Simulation summary

Within DFT-LDA, a neutral ruthenium vacancy in intermetallic RuPd₇ (space group Fm-3m, cubic) (32-atom cell, Ru-rich) (remark: doubtful: it includes the strain energy of another functional's geometry) is found to have a formation energy E_f of 0.78 eV.
Within DFT (PBEsol), a gold-for-copper substitution (5-fold site) in Sr₂MnCu₃As₄ (strontium manganese copper arsenide) (space group P-4m2, tetragonal) (16.7% Au) (remark: not the ground state) is found to have a near-Fermi-level density of states (DOS, window half-width ≈ 0.4 eV) of 0.363 states/eV per atom, a spin polarization P close to the Fermi level of -22.58 %, a net magnetic moment of the simulation cell (spin only) of 8.629 μ_B and a maximum local spin moment of 3.679 μ_B.
Within N12-SX, TiSn₃S₈ (titanium tin sulfide) (space group P2/m, monoclinic) is found to have a calculated direct band gap of 1.675 eV.
A neutral Te vacancy in Pb2CdSe2Te (space group Immm) (30-atom cell) was studied in DFT-LDA, where its calculated gap between the highest occupied and lowest unoccupied levels equals 0.000 eV.
A hafnium-for-titanium substitution in intermetallic TiNb₂ (space group I4/mmm, tetragonal) (1 in 9) was studied in r2SCAN+SOC, where its near-Fermi-level density of states (DOS, window half-width ≈ 0.4 eV) equals 1.499 states/eV per atom.
Within DFT-LDA, a neutral Pb vacancy in PbPdO2 (space group Imma) (32-atom cell) is found to have a near-Fermi-level density of states (DOS, window half-width ≈ 0.4 eV) of 0.348 states/eV per atom.
intermetallic Cu₅Ag₄ (space group I4/mmm, tetragonal) was studied in EAM (force field), where its mean atomic volume equals 14.6 Å3/atom.
intermetallic Co₂PtNi₃ (space group Amm2, orthorhombic) was studied in r2SCAN meta-GGA (remark: without LO-TO splitting), where its top zone-centre optical mode equals 274 cm⁻¹.